Computed values

With PET-OMat-S (machine-learned potential), we obtain for NbW2CN2 [P-6m2] (remark: without LO-TO splitting) a highest-frequency Γ mode without LO–TO splitting of 641 cm-1. Calculations on alpha-molybdenum diboride [P6/mmm, no. 191] (at 4 GPa) with DFT (PBE) yield a density of states within about 0.2 eV of the Fermi energy of 0.493 states/eV per atom and an average Fermi velocity of 6.439 10⁵ m/s.